r²SCAN gives interstitial Ni at the As core of the 30° Shockley partial in GaAs [F-43m] (Burgers vector 1/6⟨112⟩, line along ⟨110⟩, glide plane (111), core structure: glide set, with its core atoms paired along the line, one defect per 16.0 Å of line) (remark: not checked against measurements; includes the potential of a charged line, which depends on the cell) a core-site defect level (0/-1) above bulk E$_v$ of 0.22 eV.

r²SCAN predicts that interstitial H at the C core of the Frank partial of vacancy type in SiC (silicon carbide) [P6$_3$mc, hexagonal] (4H polytype, b = 1/4[0001], ξ along ⟨11-20⟩, faulted (0001) plane, lowest-energy core among those searched, 12.3 Å line length per defect) (remark: not checked against measurements) has a core-site defect level (+1/0) above bulk E$_v$ of 1.18 eV and a bulk defect level (+1/-1) above E$_v$ of 1.35 eV.

r²SCAN predicts that interstitial Fe at the perfect 60° dislocation in Si [Fd-3m] (Burgers vector 1/2⟨110⟩, line along ⟨110⟩, glide plane (111), core structure: glide set, with a 5/7 ring and its core atoms paired along the line, one defect per 15.4 Å of line) (remark: not checked against measurements; an electronic state is unsure) has a bulk defect level (+1/0) above E$_v$ of 0.15 eV.